When MgScNb2N5 (magnesium scandium niobium nitride) (No. 10) is calculated with r2SCAN meta-GGA, the D_calc is 4.64 g/cm^3 and the cohesion energy is 6.07 eV atom⁻¹.

When Hf12Re3Ir49 intermetallic (No. 139) is calculated with r2SCAN meta-GGA, the D_calc is 20.89 g/cm^3, the formation energy with respect to competing phases is -3 meV/atom and the Fermi-level density of states is 0.46 per eV per atom.

When CoPd2Te2 (cobalt palladium telluride) (No. 72) is calculated with r2SCAN meta-GGA, the cell volume per atom is 18.4 Å³ per atom.

We ran r2SCAN meta-GGA on the (001) facet of NbO2 (niobium oxide) (No. 14) and found that its surface energy per unit area is 1.22 J/m2.

We ran r2SCAN meta-GGA on Tb4CoCd intermetallic (No. 216) and found that its B0 is 60 GPa.

When Ti3CrCo4Si4 (P-62m) is calculated with PBEsol+DMFT at 600 K with a fixed double counting, the DMFT magnetic-ion character of the band-edge states (lesser of the two edge values, 0 if there is no gap or a broad band defines it) is 0.00 %.

When Hf2GaSb3 (hafnium gallium antimonide) (No. 115) is calculated with r2SCAN meta-GGA, the B0 is 101 GPa.

When Li2B3ON3 (No. 25) is calculated with HSE06 hybrid DFT, the calculated min. direct gap is 2.50 eV.

When LaY2H6 (lanthanum yttrium hydride) (No. 189) is calculated with the RPA on formation and cohesion (on r²SCAN's orbitals), the RPA-calculated E_form is -0.47 eV atom⁻¹.

We ran r2SCAN meta-GGA on In2SiO3 (No. 1) and found that its formation energy is -1.98 eV atom⁻¹.

When B2O2S (No. 1) is calculated with r²SCAN+rVV10, the D_calc is 2.09 g/cm^3, the formation energy with respect to competing phases is 34 meV/atom and the cohesion energy is 6.12 eV atom⁻¹.

We ran r2SCAN meta-GGA on NiB3 (nickel boride) (No. 2) and found that its formation energy is -0.03 eV atom⁻¹.

We ran r2SCAN meta-GGA on Re3FeB4 (rhenium iron boride) (No. 187) and found that its D_calc is 13.21 g/cm^3, its formation energy with respect to competing phases is 148 meV/atom, its cohesion energy is 6.72 eV atom⁻¹ and its Fermi-level density of states is 0.36 per eV per atom.

We ran r²SCAN+U on ZnPdV2O6 (zinc palladium vanadium oxide) (No. 8) (remark: the magnetic order is undecided) and found that its largest atomic magnetic moment is 0.63 μ_B, its magnetization is 0.03 T, its absolute value of the spin polarization at EF is 30 % and its energy advantage of parallel spin alignment over the best alternative arrangement is 0.0 meV per magnetic atom.

When Mn2VO6 (manganese vanadium oxide) (No. 136) is calculated with r²SCAN+U, the energy by which the lowest altermagnetic ordering is favored over its best non-AM competitor is -16.7 meV per magnetic atom.

We ran r²SCAN+rVV10 on HfO(C2O4) (No. 166) and found that its D_calc is 3.63 g/cm^3, its formation energy with respect to competing phases is 167 meV/atom and its cohesion energy is 6.60 eV atom⁻¹.